Computed values

PET-OMat-S+D3(BJ) (machine-learned potential) run on As2Hf2S (space group #164) finished: formation energy = -0.81 eV/atom
LDA run on GeBiInTe4 (space group I-4m2) finished: formation energy = -0.06 eV/atom
PBE run on CN5Nb7W (space group #38) finished: formation energy = -0.83 eV/atom
LDA run on AgCu2Ni3Sn2 (space group #25) (remark: doubtful: it includes the strain energy of another functional's geometry) finished: formation energy = -0.02 eV/atom
MACE-MPA-0 (machine-learned potential) run on SnWS2Se2 (space group P3m1) (remark: doubtful: it includes the strain energy of another functional's geometry) finished: formation energy = -0.26 eV/atom
PBEsol run on GaRbTe2 (space group #194) finished: formation energy = -0.46 eV/atom
rSCAN run on fluorite O2Zr (remark: doubtful: it includes the strain energy of another functional's geometry) finished: formation energy = -3.73 eV/atom [experimental value: O2Zr (monoclinic, P21/c): formation enthalpy -3.73 eV/atom (298 K)]
RPBE run on B4Ir5 (space group #194) (remark: doubtful: it includes the strain energy of another functional's geometry) finished: formation energy = -0.17 eV/atom
PBEsol run on Ni4Rh (space group #166) finished: formation energy = 0.06 eV/atom
PBE run on Sn5GeSi4 (space group Imm2) finished: formation energy = 0.12 eV/atom
PBEsol run on Fe4CoNi3 (space group P4mm) finished: formation energy = 0.02 eV/atom
PBEsol run on AlCuSSe (space group #9) finished: formation energy = -0.72 eV/atom